Task: estimate the DFT-PBE result for ordered In0.5Ga0.25Al0.25N [P3m1].
Answer: enthalpy of formation -0.29 eV/atom

Task: estimate the TPSS result for B20 PtAl.
Answer: enthalpy of formation -1.03 eV/atom
In the lab, it shows a formation enthalpy of -47.95 kcal/mol (298 K).

Task: estimate the SevenNet-0 (machine-learned potential) result for LiLaF4 [P-6m2].
Answer: enthalpy of formation -3.46 eV/atom

Task: estimate the DFT-r2SCAN result for hexagonal NiS (initialized in the P63/mmc phase).
Answer: enthalpy of formation -0.37 eV/atom
Experiment gives it a formation enthalpy of -92.8 kJ/mol (NiAs type, 298 K).

Task: estimate the PET-OMat-S (machine-learned potential) result for half-Heusler MgLiN.
Answer: enthalpy of formation -0.69 eV/atom

Task: estimate the MACE-MPA-0 (machine-learned potential) result for Mg3CuZn2O6 [Cm].
Answer: enthalpy of formation -1.99 eV/atom

Q: What does DFT-PBEsol give for BaPbSn2O6 [P4/mmm]?
A: The enthalpy of formation is -1.90 eV/atom.

Task: estimate the RPBE result for rock-salt HfN [Fm-3m] (remark: doubtful: it includes the strain energy of another functional's geometry).
Answer: enthalpy of formation -1.74 eV/atom
Measurements on it find a formation enthalpy of -371 kJ/mol, or -1.92 eV/atom.

Task: estimate the PET-OMat-S (machine-learned potential) result for Ni3Pd [P-3m1].
Answer: enthalpy of formation 0.10 eV/atom

Q: What does PET-OMAD-S (machine-learned potential) give for Li4Au2SnPb [R3m]?
A: The enthalpy of formation is -0.48 eV/atom.

Q: What does PBE+U give for LaBiV2O8 [I-4m2]?
A: The enthalpy of formation is -2.69 eV/atom.

Q: What does DFT-PBEsol give for ordered CsCuBr2.5I0.5 [Fmm2] (remark: doubtful: it includes the strain energy of another functional's geometry)?
A: The enthalpy of formation is -1.03 eV/atom.

Q: What does PET-MAD-S 1.6 (machine-learned potential) give for ordered Ge0.25Si1.75C [P3m1] (remark: doubtful: it includes the strain energy of another functional's geometry)?
A: The enthalpy of formation is 0.14 eV/atom.

Q: What does PBE+D3(BJ) give for ZrSnS4 [P3m1]?
A: The enthalpy of formation is -1.09 eV/atom.

Task: estimate the rev-vdW-DF2 result for PbSb2Te4 [R-3m].
Answer: enthalpy of formation -0.20 eV/atom

Q: What does MACE-MPA-0 (machine-learned potential) give for Fe5Pt3Ni2 [P2/m]?
A: The enthalpy of formation is -0.15 eV/atom.